| Crystal | Space group | Case | Theory | Remark | Result |
|---|---|---|---|---|---|
| 3R-MoS2 | - | Cu_Mo | r2SCAN+rVV10 with HSE06 band edges | this method missed its lab check on levels | ZPL position for electron capture by a center of charge 0 0.96 eV; reorganisation energy λ for electron capture by a centre of charge 0 0.03 eV; free-to-bound emission linewidth at room temperature (electron capture in charge state 0) 0.09 eV |
| Ge(100)-2×1 saturated with one OH and one H per dimer (OH groups aligned on one side of the row) | - | band of the Ge-H stretch of GeH bonded to three Ge (one mode per cell) at the reacting site after the step O-H* + Hf(NMe2)4 → O-Hf(NMe2)3* + HNMe2, 1.3 nm² cell | GGA-PBEsol | the product may have lower forms | harmonic frequency 2008 cm^-1 |
| the reaction HMe-amd* → Me-amd* + H* on Sc/Si-terminated ScSi(010) (axes c < a < b) | - | HMe-amd: N,N'-dimethylacetamidine, Me-amd: N,N'-dimethylacetamidinate | harmonic transition-state theory on optB88-vdW//rev-vdW-DF2 | the same calculation in rev-vdW-DF2 missed its lab check on barriers; the program warned about an electronic state | 200 °C forward rate constant, log10(k/s⁻¹) 10.4; 300 °C forward rate constant, log10(k/s⁻¹) 11.0; 400 °C forward rate constant, log10(k/s⁻¹) 11.5; log10 of the reverse rate constant in s⁻¹ at 300 °C, per site at unit coverages -2.3; log10 of the reactive sticking probability at 300 °C 0.0 |
| diamond cubic Si | Fd-3m, no. 227 | vanadium at an interstitial site, net spin 3 μB at charge +2 and 4 μB at charge +1 | DD-r2SCAN | this level is far from its measurements; such values missed their lab check | vertical emission energy for radiative electron capture at charge state +2 0.73 eV; vertical optical ionization energy, electron to the conduction band, initial charge state +1 0.76 eV; vertical emission energy for recombination of a valence band hole with the defect in charge state +1 0.39 eV; vertical valence-band-to-defect transition energy, initial charge +2 0.42 eV |
| C adlayer on the Si-terminated NbSi2(10-12) surface | - | 1.53 nm² cell | optB88-vdW//rev-vdW-DF2 | not checked against measurements; the surface itself rearranges; at best metastable in rev-vdW-DF2; lies above a mixture of thinner and denser layers in rev-vdW-DF2 | mean formation energy per adsorbate at 7.8 per nm², against CH4(g) and H2(g) 2.13 eV; mean formation energy per adsorbate at 9.1 per nm², against CH4(g) and H2(g) 2.22 eV; mean formation energy per adsorbate at 9.8 per nm², against CH4(g) and H2(g) 2.22 eV |
| RuH2(PF3) adsorbate on the aluminum-terminated (100) face of RuAl already covered by 7.4 additional aluminum atoms per square nanometer | - | 1.07 nm² cell | r2SCAN+rVV10//rev-vdW-DF2 | the same calculation in rev-vdW-DF2 missed its lab check on clean surfaces | reaction energy to form it from solid ruthenium and gaseous HF, PH3 and H2 -4.76 eV; change in adsorbate binding energy from the clean surface (positive = weakened, negative = strengthened) -1.14 eV |
| fluorinated α-Al2O3(0001), with 10.2 F per nm² | - | reaction Al(acac)3* → Al vacancy + Al(acac)3(g) at a top Al atom (originally bonded to 3 F and 3 O), in a rebuilt form of the surface, 1.37 nm² cell | RPBE//r2SCAN+rVV10 | not checked against measurements; a state may be metastable; crowded by its periodic images; the starting site has a lower form; the surface has many rebuilt forms, and lower ones may exist | desorption energy of the etching product 0.84 eV |
| a-InGaZnO4 obtained at a quenching rate of 270 K ps⁻¹ | - | 96 O atoms, defect-free, quenched sample 7 | r²SCAN | not checked against measurements; a learned potential made the glass | mean O 1s core-level binding-energy shift in the initial-state approximation for the 9 sites coordinated by 2 Ga and 1 Zn, referenced to the mean of all O sites 0.04 eV; mean O 1s core-level binding-energy shift in the initial-state approximation for the 4 sites coordinated by 1 Ga and 2 Zn, referenced to the mean of all O sites -0.31 eV; mean O 1s core-level binding-energy shift in the initial-state approximation for the 13 sites coordinated by 2 In and 1 Ga, referenced to the mean of all O sites -0.05 eV; mean O 1s core-level binding-energy shift for the 10 sites with 2 In, 1 Ga and 1 Zn nearest neighbors (initial state, relative to the mean of all O sites) 0.13 eV; mean O 1s core-level binding-energy shift in the initial-state approximation for the 4 sites coordinated by 2 In and 2 Zn, referenced to the mean of all O sites 0.00 eV; mean O 1s core-level binding-energy shift in the initial-state approximation for the 5 sites coordinated by 3 In and 1 Zn, referenced to the mean of all O sites 0.03 eV |